Computed values

MoO₂Cl₂ (molybdenum dichloride dioxide) (space group #9), freestanding sheet, 1 layer; TASK; electron affinity: 5.8 eV
LaInPo2 (space group Amm2), (010) surface, 8.9 Å film; HSE; electron affinity: 3.5 eV
BeZn3Te4 (space group I-42m), (100) surface, 11.9 Å film; HSE; electron affinity: 4.2 eV
HgZnO₂(1 1 0) slab (space group #122), 7.0 Å film; HSE; electron affinity: 4.3 eV
rock-salt strontium sulfide(0 0 1) slab, 17.9 Å film; AM05; electron affinity: 1.7 eV
Ga₅NPAs₃(0 1 0) slab (space group #8), 7.6 Å film; r²SCAN; electron affinity: 3.7 eV
GeS₂ (germanium disulfide) (space group #43), (0 1 0) slab, 20.7 Å film; HISS; electron affinity: 4.2 eV
chalcopyrite CdSiSb₂(1 1 0) slab, 4.5 Å film; HSE; electron affinity: 4.3 eV
Zr₂TiGeO₈(0 1 0) slab (space group #44), 9.9 Å film; LDA; electron affinity: 5.7 eV
InGa3N2As2 (space group Cm), (010) surface, 3.6 Å film; HSE; electron affinity: 3.1 eV
CuAlSe₂ (copper aluminum diselenide) (space group #160), (112̄0) slab, 11.9 Å film; HSEsol (remark: doubtful: this k-mesh is coarse for a metal); electron affinity: 4.1 eV
Si2Te2I (space group P-1), sheet, 1 layer; SCAN; electron affinity: 3.4 eV
InAlTe₃(1 0 0) slab (space group #14), 12.4 Å film; r²SCAN; electron affinity: 4.5 eV
Ga4NP3 (space group P3m1), (11-20) surface, 9.2 Å film; r²SCAN; electron affinity: 4.1 eV
ZrS₂Br₂ (space group #2), freestanding sheet, 2 layers; r2SCAN+D3(BJ)-ATM; electron affinity: 4.6 eV
Al₂SiTe(1 1 0) slab (space group #122), 18.9 Å film; LDA; electron affinity: 4.5 eV